First-principles data

MgAg2Cu (I4/mmm, No. 139), (100) face, 8.0-Å-thick slab / HSE03 / density of states N(E) averaged over approximately EF ± 0.2 eV 0.303 states/eV per atom
Li2EuGeS4 (I-42m), (100) surface, 6.5 Å film / HSE06 (remark: doubtful: it includes the strain energy of another functional's geometry) / surface energy σ 0.37 J/m²
PtAu15 (P-6m2, No. 187), neutral N_i, gold-rich, 32 atoms/cell / PET-OMAD-S (machine-learned potential) / ΔEf 3.22 eV
SrO3 (Aea2, No. 41), (100) face, 14.7-Å-thick slab / HSE12 / electron affinity 0.71 eV
ZrSnS4 (Imma, No. 74), (110) face, 10.3-Å-thick slab / optB88-vdW / electron affinity 5.28 eV
Sc2Rh3Ga (P-3m1, No. 164), (10-10) face, 11.4-Å-thick slab / r2SCAN / mean distance to the closest neighbouring atom 2.609 Å / geometric slab thickness excluding atomic radii 10.23 Å / shortest interatomic distance 2.526 Å
MgAu6Zn5 (Immm, No. 71), (001) face, 19.7-Å-thick slab / PBEsol / density of states N(E) averaged over approximately EF ± 0.2 eV 0.271 states/eV per atom
RbGaCr2O8 (C2/m, No. 12), Sr_Rb, 1-in-4 replacement / HSE06 (remark: doubtful: it includes the strain energy of another functional's geometry) / ΔE_sub -2.08 eV